DFT results

* BaLa₂C₆ in I4/mmm: r²SCAN+rVV10 crystal density 4.86 g/cm³, energy above the convex hull of competing phases 72 meV/atom, cohesion energy 6.52 eV/atom, DOS at the Fermi level 0.26 per eV per atom
* CdZnTe₂ in I4̄2d: r2SCAN crystal density 5.67 g/cm³, energy above the convex hull of competing phases 4 meV/atom, cohesion energy 2.33 eV/atom
* BaLa₃SnSb in P4/nmm: PBE crystal density 6.04 g/cm³, cohesion energy 4.13 eV/atom, DOS at the Fermi level 0.93 per eV per atom
* UAuBi₂ in P4/nmm: r2SCAN crystal density 13.20 g/cm³, energy above the convex hull of competing phases -19 meV/atom, cohesion energy 3.67 eV/atom, DOS at the Fermi level 0.50 per eV per atom
* AcPt₂Ge in Cmcm: LDA crystal density 13.76 g/cm³, DOS at the Fermi level 0.55 per eV per atom
* AcZn3P3 in Pnma: r²SCAN+rVV10 crystal density 6.08 g/cm³, energy above the convex hull of competing phases -67 meV/atom, cohesion energy 3.54 eV/atom
* Ir4Cu2B3 in Immm: r2SCAN crystal density 14.77 g/cm³, energy above the convex hull of competing phases 48 meV/atom, cohesion energy 6.24 eV/atom, DOS at the Fermi level 0.26 per eV per atom
* Na₃TbCl₆ in P3̄1c: r2SCAN crystal density 2.87 g/cm³, energy above the convex hull of competing phases 9 meV/atom
* YPdAl₂ in Cmcm: r2SCAN crystal density 5.44 g/cm³, energy above the convex hull of competing phases -7 meV/atom, DOS at the Fermi level 0.43 per eV per atom
* Zr₂Bi₂H in P4̄m2: r²SCAN+rVV10 crystal density 9.39 g/cm³, cohesion energy 4.37 eV/atom, DOS at the Fermi level 0.281 per eV per atom
* Nd2Ru2SnC in Immm: r2SCAN crystal density 8.04 g/cm³, energy above the convex hull of competing phases 23 meV/atom, DOS at the Fermi level 0.26 per eV per atom
* YOF in Fddd: r2SCAN crystal density 5.18 g/cm³, energy above the convex hull of competing phases 30 meV/atom, cohesion energy 6.79 eV/atom [measured: YOF (phase not stated): density = 5.18 g/cm³]
* HfV₂Ga₄ in I4/mmm: r2SCAN crystal density 8.65 g/cm³, energy above the convex hull of competing phases -52 meV/atom, cohesion energy 4.31 eV/atom, DOS at the Fermi level 0.17 per eV per atom
* Ho2RuPt in I4/mmm: r2SCAN crystal density 13.17 g/cm³, DOS at the Fermi level 0.408 per eV per atom
* Ba₃P₂ in Pnma: r²SCAN+rVV10 crystal density 4.52 g/cm³, energy above the convex hull of competing phases 17 meV/atom, cohesion energy 4.00 eV/atom
* VSbO5 in C2/c: r²SCAN+rVV10 crystal density 4.25 g/cm³, energy above the convex hull of competing phases -15 meV/atom, cohesion energy 5.15 eV/atom
* AgHg in Pmma: r2SCAN crystal density 13.07 g/cm³, energy above the convex hull of competing phases 50 meV/atom, cohesion energy 1.61 eV/atom, DOS at the Fermi level 0.31 per eV per atom
* Na₂CoIrS₄ in P3̄m1: r²SCAN+rVV10 crystal density 5.22 g/cm³, energy above the convex hull of competing phases 20 meV/atom, cohesion energy 4.23 eV/atom
* La2Ni2In in P4/mbm: r2SCAN crystal density 7.51 g/cm³, energy above the convex hull of competing phases 16 meV/atom, cohesion energy 4.35 eV/atom, DOS at the Fermi level 0.68 per eV per atom
* β-CdUO₄: r2SCAN crystal density 8.05 g/cm³, energy above the convex hull of competing phases -56 meV/atom, cohesion energy 5.64 eV/atom
* Zr₂Si₂AsTe in I4/mmm: r2SCAN crystal density 5.58 g/cm³, energy above the convex hull of competing phases 37 meV/atom, cohesion energy 5.16 eV/atom, DOS at the Fermi level 0.24 per eV per atom
* ZnWO₄ in P2/c: r²SCAN+D4 crystal density 7.98 g/cm³, energy above the convex hull of competing phases -62 meV/atom [measured: density = 7.87 g/cm³]
* SrAgAs in P4/nmm: r²SCAN+rVV10 crystal density 6.21 g/cm³, cohesion energy 3.57 eV/atom
* SrY₄Si₄ in Pmmn: r2SCAN crystal density 4.09 g/cm³, cohesion energy 4.86 eV/atom, DOS at the Fermi level 0.54 per eV per atom